Computed values

Q: What does HSE06 give for Ga on Si's site next to Se on Si's site in diamond cubic Si (Fd-3m) (charge 0, spin 1/2, about C3v symmetry, nucleus: Si with 3 Si at 2.34 Å and 1 Se at 2.49 Å, with the most spin, mean of 3 alike) (remark: probably depends on the cell's size)?
A: The spin density integrated over the atom's Voronoi cell is 0.111 electrons, the s-orbital spin population in the atom's PAW sphere is 0.004 electrons, the net p-electron spin within the atom's projector augmented-wave sphere is 0.036 electrons and the d-projected spin magnetization within the atom's PAW sphere is 0.001 electrons.

Task: estimate the r2SCAN on HSE06 geometries result for hafnium at the lanthanum position paired with strontium at the lanthanum position in A-type lanthanum(III) oxide (charge +1, spin 1/2, about C1 symmetry, nucleus: La with 8 O at 2.34 to 2.86 Å, 2.81 Å from the atom with the most spin) (remark: a lower, rearranged state exists).
Answer: spin density integrated over the atom's Voronoi cell -0.006 electrons

Task: estimate the DD-PBE0 on HSE06 geometries result for Sc on Hf's site next to Ti on Hf's site in HfZrO4 (Pc) (polar orthorhombic phase, Hf and Zr in alternate (001) planes, charge 0, spin 1/2, about C1 symmetry, nucleus: Zr with 7 O at 2.02 to 2.29 Å, 2.28 Å from the atom with the most spin) (remark: a lower, rearranged state exists).
Answer: spin density integrated over the atom's Voronoi cell -0.008 electrons

Task: estimate the DD-PBE0 on HSE06 geometries result for silicon at the yttrium position in cubic yttrium(III) oxide (charge +2, spin 1/2, on the Y site with 6 O at a mean 2.28 Å, about C1 symmetry, nucleus: Si with 4 O at 1.68 to 1.69 Å, part of the defect, 2.97 Å from the atom with the most spin).
Answer: spin density integrated over the atom's Voronoi cell -0.003 electrons

Task: estimate the r2SCAN on HSE06 geometries result for rhodium at the zirconium position in monoclinic zirconium oxide (P2₁/c) (charge +2, spin 3/2, about C1 symmetry, nucleus: O with 3 Zr at 2.06 to 2.14 Å, 5.25 Å from the atom with the most spin) (remark: a lower, rearranged state exists).
Answer: spin density integrated over the atom's Voronoi cell 0.072 electrons

Task: estimate the PBEsol on HSE06 geometries result for Ca on Hf's site next to a vacancy of O in monoclinic HfO2 (P21/c) (charge +1, spin 1/2, on the O site with 3 Hf at a mean 2.08 Å, about C1 symmetry, nucleus: Hf with 7 O at 2.02 to 2.24 Å, 2.12 Å from the atom with the most spin) (remark: this charge is never the stable one).
Answer: spin density integrated over the atom's Voronoi cell -0.010 electrons

Q: What does r2SCAN on HSE06 geometries give for tungsten at the silicon position in zincblende SiGe (F4̄3m) (an ordered alloy, charge 0, spin 1, about Td symmetry, nucleus: Ge with 3 Si at 2.40 Å and 1 W at 2.49 Å, 2.49 Å from the atom with the most spin, mean of 4 alike)?
A: The spin density integrated over the atom's Voronoi cell is 0.006 electrons.

Task: estimate the HSE06 result for cadmium at the gallium position paired with a nitrogen monovacancy in hexagonal gallium(III) nitride (charge +1, spin 1/2, about Cs symmetry, nucleus: Cd with 3 N at 2.17 to 2.18 Å, part of the defect and with the most spin) (remark: this charge is never the stable one).
Answer: spin density integrated over the atom's Voronoi cell 0.174 electrons, s-orbital spin population in the atom's PAW sphere 0.018 electrons, net p-electron spin within the atom's projector augmented-wave sphere 0.052 electrons, d-projected spin magnetization within the atom's PAW sphere 0.006 electrons and f-electron spin density integrated over the atomic PAW sphere 0.001 electrons

Task: estimate the r2SCAN on HSE06 geometries result for sulfur at the carbon position paired with vanadium at the silicon position in 4H-silicon carbide (4H polytype, charge +1, spin 1, on the quasi-cubic site of C and the quasi-cubic site of Si, about C3v symmetry, nucleus: C with 3 Si at 1.84 to 1.85 Å and 1 V at 1.98 Å, 1.98 Å from the atom with the most spin, mean of 3 alike).
Answer: spin density integrated over the atom's Voronoi cell 0.004 electrons

Q: What does r2SCAN on HSE06 geometries give for carbon at the oxygen position paired with an interstitial copper atom in alpha-aluminium oxide (R3̄c) (charge +1, spin 1, about C1 symmetry, nucleus: Cu with 1 C at 1.89 Å, 5 O at 1.98 to 2.11 Å and 2 Al at 2.21 to 2.27 Å, part of the defect, 1.89 Å from the atom with the most spin)?
A: The spin density integrated over the atom's Voronoi cell is 0.503 electrons.

Q: What does PBEsol on HSE06 geometries give for W on Ge's site in diamond-cubic Ge (Fd-3m) (at the measured lattice, charge 0, spin 1, about Td symmetry, nucleus: Ge with 4 Ge at 2.45 Å, 4.03 Å from the atom with the most spin, mean of 12 alike)?
A: The spin density integrated over the atom's Voronoi cell is 0.019 electrons.

Task: estimate the DD-PBE0 on HSE06 geometries result for phosphorus at the silicon position paired with titanium at the hafnium position in hafnon (hafnium orthosilicate) (charge -3, spin 1, about C1 symmetry, nucleus: P with 3 O at 1.56 to 1.60 Å and 1 Si at 2.33 Å, part of the defect, 2.88 Å from the atom with the most spin).
Answer: spin density integrated over the atom's Voronoi cell 0.011 electrons